DFT results

Task: estimate the r²SCAN result for RhPt2Zn (P4/mmm).
Answer: Vzz(Pt) -8.14 ×10²¹ V/m² and EFG asymmetry parameter η at the Pt site 0.09

Q: What does r2SCAN+rVV10 give for HgCd₂In₂Br₆ (P2/m, no. 10)?
A: The Vzz(Hg) is -43.3 ×10²¹ V/m², the EFG asymmetry parameter η at the Hg site is 0.09, the abs(CQ) for Hg is 405 MHz and the highest Hg NQR frequency is 203 MHz.

Q: What does r²SCAN give for SrMgPtZn₂ (Imm2, no. 44)?
A: The Vzz(Pt) is -14.8 ×10²¹ V/m² and the EFG asymmetry parameter η at the Pt site is 0.82.

Task: estimate the r²SCAN result for AgBi₂IrO₈ (Cmmm, no. 65).
Answer: Vzz(Ir) -12.9 ×10²¹ V/m², EFG asymmetry parameter η at the Ir site 0.64, abs(CQ) for Ir 254 MHz and highest Ir NQR frequency 136 MHz

Task: estimate the r²SCAN result for SrIrGe₂Si (I4mm, no. 107).
Answer: Vzz(Ir) -3.42 ×10²¹ V/m² and EFG asymmetry parameter η at the Ir site 0.00

Q: What does r2SCAN+rVV10 give for Fr4HgAs2 (R-3m)?
A: The Vzz(Hg) is -70.8 ×10²¹ V/m², the EFG asymmetry parameter η at the Hg site is 0.00, the abs(CQ) for Hg is 663 MHz and the highest Hg NQR frequency is 331 MHz.

Q: What does r²SCAN give for Cr3NiIr4 (I4/mmm)?
A: The Vzz(Ir) is 9.11 ×10²¹ V/m² and the EFG asymmetry parameter η at the Ir site is 0.03.

Task: estimate the r2SCAN+rVV10 result for C16H20AuN4NaO4S6 (P-1).
Answer: Vzz(Au) 18.5 ×10²¹ V/m² and EFG asymmetry parameter η at the Au site 0.68

Q: What does r²SCAN give for HgVAsO₆ (P312, no. 149)?
A: The Vzz(As) is 0.074 ×10²¹ V/m², the abs(CQ) for As is 0.558 MHz and the highest As NQR frequency is 0.279 MHz.

Q: What does r²SCAN give for Sr₂AuSn (P4/mmm, no. 123)?
A: The Vzz(Au) is 2.68 ×10²¹ V/m² and the EFG asymmetry parameter η at the Au site is 0.00.

Task: estimate the r²SCAN result for Ir₂AgZn₃ (Cmmm, no. 65).
Answer: Vzz(Ir) -5.62 ×10²¹ V/m², EFG asymmetry parameter η at the Ir site 0.12, abs(CQ) for Ir 111 MHz and highest Ir NQR frequency 55.6 MHz

Task: estimate the r²SCAN result for PtAg₂Au₅ (Pbam, no. 55).
Answer: Vzz(Pt) -3.72 ×10²¹ V/m² and EFG asymmetry parameter η at the Pt site 0.25

Q: What does r²SCAN give for Ba7CaIr2O12 (R32)?
A: The Vzz(Ir) is -28.3 ×10²¹ V/m² and the EFG asymmetry parameter η at the Ir site is 0.35.

Task: estimate the r²SCAN result for Co8Au (I4/mmm).
Answer: Vzz(Au) 2.18 ×10²¹ V/m², EFG asymmetry parameter η at the Au site 0.00, abs(CQ) for Au 28.9 MHz and highest Au NQR frequency 14.4 MHz

Task: estimate the r²SCAN result for Ba2Pd6AuSb (C2/m).
Answer: Vzz(Au) -41.6 ×10²¹ V/m² and EFG asymmetry parameter η at the Au site 0.24

Q: What does r²SCAN give for Y₅Ir₂Zn (I4/mcm, no. 140)?
A: The Vzz(Ir) is -15.4 ×10²¹ V/m², the EFG asymmetry parameter η at the Ir site is 0.21, the abs(CQ) for Ir is 304 MHz and the highest Ir NQR frequency is 153 MHz.

Q: What does r²SCAN give for Hf₂Co₂Ir₂GaAl (P4̄m2, no. 115)?
A: The Vzz(Co) is 0.24 ×10²¹ V/m², the Vzz(Ir) is 1.50 ×10²¹ V/m² and the EFG asymmetry parameter η at the Ir site is 0.08.

Task: estimate the r²SCAN result for Hf2MnPt9 (P4/mmm).
Answer: Vzz(Hf) -0.95 ×10²¹ V/m², abs(CQ) for Hf 77.4 MHz and highest Hf NQR frequency 16.6 MHz

Task: estimate the r²SCAN result for V₁₂IrGa₃ (Pmmm, no. 47).
Answer: Vzz(Ir) 2.41 ×10²¹ V/m², EFG asymmetry parameter η at the Ir site 0.19, abs(CQ) for Ir 47.5 MHz and highest Ir NQR frequency 23.9 MHz

Task: estimate the r²SCAN result for Fe3CoPd12 (P4/mmm).
Answer: Vzz(Co) -4.61 ×10²¹ V/m², EFG asymmetry parameter η at the Co site 0.00, abs(CQ) for Co 46.8 MHz and highest Co NQR frequency 10.0 MHz

Task: estimate the r2SCAN+rVV10 result for Ba8AuP5 (I-4).
Answer: Vzz(Au) 0.33 ×10²¹ V/m², EFG asymmetry parameter η at the Au site 0.00, abs(CQ) for Au 4.31 MHz and highest Au NQR frequency 2.15 MHz

Q: What does r2SCAN+U+rVV10 give for Na₂HgMnI₆ (R3, no. 146)?
A: The Vzz(Hg) is 0.47 ×10²¹ V/m², the EFG asymmetry parameter η at the Hg site is 0.01, the abs(CQ) for Hg is 4.39 MHz and the highest Hg NQR frequency is 2.20 MHz.

Q: What does r²SCAN give for BaPdAuGaSn (P4/nmm)?
A: The Vzz(Au) is 3.95 ×10²¹ V/m² and the EFG asymmetry parameter η at the Au site is 0.00.

Q: What does r²SCAN give for YMgAu₄Al₂ (R3̄m, no. 166)?
A: The Vzz(Y) is -0.18 ×10²¹ V/m².

Q: What does r²SCAN give for Rh₂PtSn₂ (Cmc2₁, no. 36)?
A: The Vzz(Pt) is -11.6 ×10²¹ V/m² and the EFG asymmetry parameter η at the Pt site is 0.39.

Task: estimate the r²SCAN result for Ca₄CuAu (C2/c, no. 15).
Answer: Vzz(Au) -13.9 ×10²¹ V/m² and EFG asymmetry parameter η at the Au site 0.14

Q: What does r2SCAN+rVV10 give for KHgScCl6 (P-31c)?
A: The Vzz(Hg) is 2.33 ×10²¹ V/m² and the EFG asymmetry parameter η at the Hg site is 0.00.

Q: What does r²SCAN give for LaPdAu2 (Pmmn)?
A: The Vzz(Au) is -17.5 ×10²¹ V/m², the EFG asymmetry parameter η at the Au site is 0.29, the abs(CQ) for Au is 231 MHz and the highest Au NQR frequency is 117 MHz.

Q: What does r2SCAN+rVV10 give for Ag₂HgSeCl₂ (Cmc2₁, no. 36)?
A: The Vzz(Hg) is -57.3 ×10²¹ V/m², the EFG asymmetry parameter η at the Hg site is 0.20, the abs(CQ) for Hg is 536 MHz and the highest Hg NQR frequency is 270 MHz.

Task: estimate the r²SCAN result for La₂IrPtIn₄ (Amm2, no. 38).
Answer: Vzz(Ir) 20.8 ×10²¹ V/m², EFG asymmetry parameter η at the Ir site 0.64, abs(CQ) for Ir 410 MHz, highest Ir NQR frequency 219 MHz, Vzz(Pt) 11.3 ×10²¹ V/m² and EFG asymmetry parameter η at the Pt site 0.98

Q: What does r²SCAN give for HfPdPtCu (I-4m2)?
A: The Vzz(Pt) is 3.59 ×10²¹ V/m² and the EFG asymmetry parameter η at the Pt site is 0.00.

Task: estimate the r2SCAN+rVV10 result for AgHgBrF₂ (P2₁/m, no. 11).
Answer: Vzz(Hg) -21.2 ×10²¹ V/m², EFG asymmetry parameter η at the Hg site 0.69, abs(CQ) for Hg 198 MHz and highest Hg NQR frequency 107 MHz